monoclinic V6CN in C2/c, No. 15 by DFT (r2SCAN) → crystal density 5.99 g/cc, E_hull (compound itself excluded from the hull) 53 meV per atom, cohesive energy 5.64 eV/atom, total DOS at the Fermi energy 0.54 per eV per atom
monoclinic bismuth scandium oxide (BiScO3) in C2/c, No. 15 by r2SCAN+rVV10 → electron density-of-states effective mass 0.55 m_0, hole density-of-states effective mass 5.62 m_0, smallest vertical gap to the next band up among states near the conduction band edge 0.68 eV, m*e along the lightest axis 0.37 m_0, heaviest principal electron mass 0.76 m_0, energy separation between the CBM and the opposite-spin conduction band edge 0.00 eV
monoclinic Zr2N2Po in P2_1/m, No. 11 by DFT (r2SCAN) → computed VBM–CBM gap 0.70 eV
hexagonal intermetallic CaAu3Cd2 in P6_3/mmc, No. 194, (11-20) slab by DFT (r2SCAN) → workfunction 3.83 eV
ZnPdO3 in R-3 by hybrid DFT (HSE06) → computed VBM–CBM gap 2.88 eV
KOH in P21/c, (001) surface by DFT (r2SCAN) → surface energy per unit area 0.13 J m⁻²
tetragonal rhodium palladium zinc iodide RhPd4ZnI in P4/mmm, No. 123 by DFT (r2SCAN) → crystal density 9.89 g/cc, cohesive energy 3.63 eV/atom, total DOS at the Fermi energy 0.526 per eV per atom
orthorhombic cadmium monosulfide (CdS) in Cmmm, No. 65 by DFT (r2SCAN) → computed minimum direct energy gap 1.12 eV [experimental value: CdS (P63mc): band gap 2.53 eV (298 K)]
Ta5SbSe3 in Cm by r2SCAN+rVV10 → volume 18.9 Å³ per atom
rhombohedral bismuth sulphide (Bi2S3) in R-3m, No. 166 by HSE06+D3 → magnetization M 0.00 Bohr magnetons per atom
Sr3LaO4 in P4/mmm, (210) surface by r2SCAN+rVV10 → surface energy per unit area 0.90 J m⁻²
cubic intermetallic Li2PdSn in F-43m, No. 216, (110) slab by DFT (r2SCAN) → workfunction 3.96 eV
orthorhombic niobium germanide Nb2Ge in Pnma, No. 62 by DFT (r2SCAN) → volume 17.1 Å³ per atom
triclinic AgMg31Ti7NbN32 in P1, No. 1 by r2SCANh → computed VBM–CBM gap 2.10 eV
tetragonal lanthanum nickel antimonide LaNiSb2 in P4/nmm, No. 129 by DFT (r2SCAN) → volume 24.7 Å³ per atom
tetragonal intermetallic Ta4Rh13Pt3 in P4/mmm, No. 123 by DFT (r2SCAN) → crystal density 15.13 g/cc, E_hull (compound itself excluded from the hull) 37 meV per atom, cohesive energy 6.51 eV/atom, total DOS at the Fermi energy 0.68 per eV per atom
triclinic lithium tetrasilicate (Li2Si4O9) in P-1, No. 2 by DFT (r2SCAN) → volume 12.3 Å³ per atom
monoclinic magnesium beryllium fluoride MgBe2F6 in C2/c, No. 15 by r2SCAN+U, scaled to measurement → Eem(Mn²⁺) from r²SCAN+U 2.49 eV
ZnHfN2 in P3m1 by r2SCAN+rVV10 → magnetization M 0.00 Bohr magnetons per atom
monoclinic palladium silver arsenide Pd11Ag24As in Cm, No. 8 by DFT (r2SCAN) → volume 16.5 Å³ per atom
tetragonal ordered In1.5Al0.5S3 in I4_1/amd, No. 141 by r2SCAN+rVV10 → heat of formation -0.88 eV/atom
rhombohedral intermetallic Fe4Ni5Al10 in R-3m, No. 166, neutral Fe vacancy, Fe-rich by DFT (r2SCAN) → E_form 0.25 eV
trigonal nickel uranium oxide NiU2O6 in P321, No. 150 by r2SCAN+U → volume 13.2 Å³ per atom
KHf4Nb2N9 in P2/m, (211) surface by DFT (r2SCAN) → surface energy per unit area 1.01 J m⁻²
monoclinic sodium bismuth oxide Na3Bi2O6 in C2, No. 5 by hybrid DFT (HSE06) → computed VBM–CBM gap 1.28 eV
Pt2InGaAl in P3m1 by r2SCAN+rVV10 → heat of formation -0.72 eV/atom
Mg2Ni2Ta2O9 in P-3c1, (0001) surface by r2SCAN+U → E_vac − E_VBM 5.86 eV
rhombohedral LiY2SbO6 in R3, No. 146 by DFT (r2SCAN) → shear modulus μ 50 GPa, Young modulus 132 GPa
IrSiTe3 in R-3 by HSE06+D3 → magnetization M 0.00 Bohr magnetons per atom
triclinic Zr3SbO8 in P1, No. 1 by DFT (r2SCAN) → crystal density 5.73 g/cc, E_hull (compound itself excluded from the hull) 43 meV per atom, cohesive energy 6.67 eV/atom
rhombohedral Zr2CO in R-3m, No. 166, (0001) slab, slab: large by RPBE → RPBE adsorption energy of H -0.92 eV
cubic KBaZrTaO6 in F-43m, No. 216 by DFT (r2SCAN) → heat of formation -3.28 eV/atom